Calculated properties

When the neutral Sc_Ge defect in InSc4GeC2 in P-6m2 (32-site supercell, all Δμ = 0 relative to the elemental phases) is calculated with PBEsol (remark: doubtful), the formation energy E_f is 1.60 eV. When the neutral V_P defect in GaIn2P2As in P-3m1 (24-site supercell, all Δμ = 0 relative to the elemental phases) is calculated with mBEEF (remark: doubtful: it includes the strain energy of another functional's geometry), the formation energy E_f is -0.31 eV. We ran MS-B86bl on a neutral Ca vacancy in CaNiCuSi2 in I-4m2 (25-atom cell, from the pure elements) (remark: doubtful: it includes the strain energy of another functional's geometry) and found that its formation energy E_f is 3.53 eV. When the neutral Cu_i defect in BiSc2LiO6 in R3 (40-site supercell, all Δμ = 0 relative to the elemental phases) is calculated with HSE06, the formation energy E_f is 0.30 eV. We ran r2SCAN+SOC on the neutral Ta_W defect in TiWTa2C4 in Cmmm (32-site supercell, all Δμ = 0 relative to the elemental phases) (remark: doubtful: it includes the strain energy of another functional's geometry) and found that its formation energy E_f is -1.79 eV. When the neutral V_Rh defect in RhZrMg2 in C2/m (32-site supercell, all Δμ = 0 relative to the elemental phases) is calculated with PET-OMAD-S (machine-learned potential), the formation energy E_f is 1.98 eV. When a neutral O vacancy (site 4 of 4) in Sr3NbTi2O9 in Cmmm (30-atom cell, from the pure elements) is calculated with BLYP (remark: doubtful: it includes the strain energy of another functional's geometry), the formation energy E_f is 6.26 eV. We ran r2SCAN on the neutral Si_Sb defect in Zr6SiSb2 in P31m (27-site supercell, all Δμ = 0 relative to the elemental phases) and found that its formation energy E_f is 0.16 eV.